Simulation summary

hexagonal YScCS(112̄0) slab (P6₃mc, no. 186), slab thickness = 8.9 Å by HSE06 => calculated bandgap energy 0.95 eV
orthorhombic MgCdZnSe₃ (Imm2, no. 44), gallium incorporated on the zinc sublattice (Ga_Zn), substituted fraction x = 1/5 by HSE06 (remark: doubtful: it includes the strain energy of another functional's geometry) => substitution energy E_sub 1.55 eV
Ag3SiTe4 (I-42m), Ga substituting for Si, 1 in 5 by HSE06 => density of states N(E) averaged over approximately E_F ± 0.4 eV 0.478 states/eV per atom
rhombohedral ordered ScAs₀.₅Sb₀.₅ (R3̄m, no. 166), tin incorporated on the antimony sublattice (Sn_Sb), substituted fraction x = 1/7 by PBEsol => density of states N(E) averaged over approximately E_F ± 0.4 eV 0.295 states/eV per atom
NbMo2 (I4/mmm), (110) surface, 6.7 Å film by r2SCAN => density of states N(E) averaged over approximately E_F ± 0.2 eV 0.963 states/eV per atom
Mg3Ir2Cu (Cmmm), (100) surface, 8.6 Å film by mBEEF (remark: doubtful: it includes the strain energy of another functional's geometry) => surface energy γ 1.53 J/m²
LiTbSe2 (R-3m), (11-20) surface, 6.0 Å film by PBEsol => E_vac − E_F 4.10 eV
Pb4GeTe5 (I4), (100) surface, 15.0 Å film by PET-MAD-S 1.6 (machine-learned potential) => surface energy γ 0.26 J/m²
AgBrCl (Cm), sheet, 2 layers by optB86b-vdW => density of states N(E) averaged over approximately E_F ± 0.2 eV 0.697 states/eV per atom
trigonal W₅MoN₆ (P3m1, no. 156), tantalum incorporated on the tungsten sublattice (Ta_W) (site 5 of 5), substituted fraction x = 1/20 by PBEsol => substitution energy E_sub -1.01 eV
trigonal ordered Ga₀.₈₇₅Al₀.₁₂₅Te₀.₂₅Se₀.₇₅ (P3m1, no. 156), iodine incorporated on the selenium sublattice (I_Se) (site 5 of 6), substituted fraction x = 1/18 by LDA (remark: doubtful) => calculated width of the largest electronic gap close to E_F 0.328 eV
monoclinic Hf₂TiSe₄Te₂ (Cm, no. 8), free-standing 2D crystal, N = 2 layers by rev-vdW-DF2 => E_vac − E_F 5.22 eV
orthorhombic GaBP₂ (Cmmm, no. 65) by r2SCAN => atomic volume 16.6 Å³ per atom
CaCdC4N4S4 (C2) by PET-MAD-S 1.6 (machine-learned potential) => atomic volume 19.8 Å³ per atom
orthorhombic Zr₂O(010) slab (Pnnm, no. 58), slab thickness = 8.5 Å by HSE06 => E_vac − E_F 3.74 eV
λ-manganese dioxide(001) slab, slab thickness = 6.0 Å by HSE06 (remark: not the ground state) => mean NN distance 1.823 Å, extent of the slab's atomic coordinates along the surface normal 4.191 Å, closest atom–atom distance 1.788 Å